orthorhombic Ca₃Au₄Ga₄ (space group Immm) / DFT (r2SCAN) / closest Ga–Ga contact distance 2.50 angstrom / distance between the nearest gold and gallium atoms 2.54 angstrom / distance between the nearest calcium and gold atoms 3.18 angstrom / distance between the nearest calcium and gallium atoms 3.24 angstrom
cubic V₂MoRu (space group Fm-3m) / DFT (r2SCAN) / distance between the nearest vanadium and molybdenum atoms 2.61 angstrom / distance between the nearest vanadium and ruthenium atoms 2.61 angstrom
orthorhombic Au₁₄InGe (space group Amm2) / DFT (r2SCAN) / closest Au–Au contact distance 2.91 angstrom / distance between the nearest gold and germanium atoms 2.91 angstrom / distance between the nearest gold and indium atoms 2.91 angstrom
monoclinic Cs₂LiPa₂Se₆ (space group C2/m) / r²SCAN+rVV10 / distance between the nearest protactinium and selenium atoms 2.80 angstrom / distance between the nearest lithium and selenium atoms 2.91 angstrom / distance between the nearest cesium and selenium atoms 3.58 angstrom
cubic Cs₂SrNiF₆ (space group Fm-3m) / r²SCAN+U / distance between the nearest nickel and fluorine atoms 2.04 angstrom / distance between the nearest strontium and fluorine atoms 2.41 angstrom / distance between the nearest cesium and fluorine atoms 3.15 angstrom
monoclinic PaSnI₆ (space group C2/m) / r²SCAN+rVV10 / distance between the nearest protactinium and iodine atoms 3.01 angstrom / distance between the nearest tin and iodine atoms 3.14 angstrom
MnGeN2 (space group Pna21) / DFT (r2SCAN) / distance between the nearest germanium and nitrogen atoms 1.85 angstrom / distance between the nearest manganese and nitrogen atoms 2.09 angstrom
RbNaPu2I8 (space group P2/m) / r²SCAN+U / distance between the nearest plutonium and iodine atoms 3.05 angstrom / distance between the nearest sodium and iodine atoms 3.19 angstrom / distance between the nearest rubidium and iodine atoms 3.51 angstrom
TiV (space group Pm) / DFT (r2SCAN) / distance between the nearest titanium and vanadium atoms 2.62 angstrom / closest V–V contact distance 2.65 angstrom
Mg14FeZn (space group Amm2) / DFT (r2SCAN) / distance between the nearest magnesium and iron atoms 2.93 angstrom / distance between the nearest magnesium and zinc atoms 2.94 angstrom / closest Mg–Mg contact distance 3.02 angstrom
CsMgPuF6 (space group Imma) / r²SCAN+U / distance between the nearest magnesium and fluorine atoms 1.98 angstrom / distance between the nearest plutonium and fluorine atoms 2.30 angstrom / distance between the nearest cesium and fluorine atoms 3.05 angstrom
C8H10N4NiO6 (space group P21/c) / r²SCAN+rVV10 / distance between the nearest nickel and nitrogen atoms 2.02 angstrom